DFT results

According to a photovoltaic cell's simulation (drift-diffusion, with HSE06's gap and AMSET on r²SCAN's bands), HgCd4S5 in I-4 (light: lamp, lifetime: 1, gap: HSE06, bands: semilocal) has a η$_{cell}$ under lamp irradiation of 30.0 %, an open-circuit voltage (V$_{OC}$) under the lamp of 0.87 V, a short-circuit photocurrent normalised to incident optical power from the lamp of 438 mA/W and a fill factor under lamp illumination of 79 %.
According to a photovoltaic cell's simulation (drift-diffusion from r²SCAN and HSE06, with an input set by hand), chalcopyrite lithium indium ditelluride (light: lamp, lifetime: 1, gap: HSE06, bands: semilocal, shift: -0.3) (remark: with an input set by hand) has a η$_{cell}$ under lamp irradiation of 28.4 %, an open-circuit voltage (V$_{OC}$) under the lamp of 0.83 V, a short-circuit photocurrent normalised to incident optical power from the lamp of 444 mA/W and a fill factor under lamp illumination of 77 %.
According to a photovoltaic cell's simulation (drift-diffusion, with HSE06's gap and AMSET on r²SCAN's bands), ordered In$_{0.8}$Al$_{0.2}$P in I-4 (light: lamp, lifetime: 1, gap: HSE06, bands: semilocal) has a η$_{cell}$ under lamp irradiation of 27.0 %, an open-circuit voltage (V$_{OC}$) under the lamp of 0.94 V, a short-circuit photocurrent normalised to incident optical power from the lamp of 358 mA/W and a fill factor under lamp illumination of 80 %.
At the a photovoltaic cell's simulation (drift-diffusion, with HSE06's gap and AMSET on r²SCAN's bands) level, GaAlTeSe$_2$ in Cc (light: lamp, lifetime: 1, gap: HSE06, bands: semilocal) shows a η$_{cell}$ under lamp irradiation of 21.6 %, an open-circuit voltage (V$_{OC}$) under the lamp of 0.81 V, a short-circuit photocurrent normalised to incident optical power from the lamp of 348 mA/W and a fill factor under lamp illumination of 77 %.